DFT results

crystal, case, functional, remark, ⁶⁷Zn isotropic hyperfine parameter A_iso [MHz], ⁶⁷Zn hyperfine principal value (smallest in magnitude) [MHz], intermediate-magnitude principal value of the ⁶⁷Zn hyperfine tensor [MHz], zinc-67 principal hyperfine parameter A of largest magnitude [MHz]
a-In–Ga–Zn–O with cation ratio In:Ga:Zn = 2:1:3, "Zn atom (neighbours O at 1.93, 1.95, 1.98 and 2.36 Å; H at 1.78 Å; nearest metal Zn at 2.69 Å; 1.78 Å from the defect) at interstitial H (charge 0; as H on metal; nearest metals Zn at 1.7 Å, Zn at 1.8 Å, Zn at 2.1 Å, Zn at 3.5 Å and Ga at 3.5 Å)", HSE06 on r2SCAN geometries, a learned potential made the glass; the structure isn't a minimum in HSE06; the isotropic part lacks core polarization; this form is never the stable one in HSE06, -51.3, -40.6, -51.8, -61.5
a-In–Ga–Zn–O with cation ratio In:Ga:Zn = 1:1:2, "Zn atom (neighbours O at 1.91, 1.98, 2.17 and 2.20 Å; nearest metal In at 2.79 Å; 2.19 Å from the defect) at an O vacancy (charge +1; the missing O was bonded to 1 In and 2 Zn; nearest metals Zn at 1.7 Å, Zn at 2.2 Å, In at 2.2 Å, Zn at 2.8 Å and In at 3.2 Å)", LAK on r2SCAN geometries, not checked against measurements; a learned potential made the glass; it may ionize in a larger cell; the isotropic part lacks core polarization; this form is never the stable one in HSE06, 19.8, 14.3, 18.8, 26.2
amorphous InGaZnO4 of low density (5.24 g/cm³), "Zn atom (neighbours O at 1.90, 1.95 and 2.06 Å; H at 1.64 Å; nearest metal Zn at 2.82 Å; 1.64 Å from the defect) at an O vacancy holding one H (charge 0; as H on metal; the missing O was bonded to 1 Ga and 2 Zn; nearest metals Ga at 1.8 Å, Zn at 1.9 Å, Zn at 2.1 Å, Zn at 2.8 Å and Zn at 3.8 Å)", HSE06 on r2SCAN geometries, not checked against measurements; a learned potential made the glass; it may ionize in a larger cell; the isotropic part lacks core polarization; this form is never the stable one in HSE06, 38.2, 34.8, 36.2, 43.7
a-In–Ga–Zn–O with cation ratio In:Ga:Zn = 4:1:1, "Zn atom (neighbours O at 1.93, 1.98, 2.01 and 2.08 Å; H at 1.70 Å; nearest metal In at 2.92 Å; 1.7 Å from the defect) at interstitial H (charge 0; as H on metal; nearest metals Zn at 1.7 Å, In at 2.5 Å, In at 2.7 Å, Zn at 2.9 Å and In at 3.1 Å)", LAK on r2SCAN geometries, a learned potential made the glass; the structure isn't a minimum in HSE06; the isotropic part lacks core polarization; this form is never the stable one in HSE06, -57.6, -41.7, -56.2, -75.0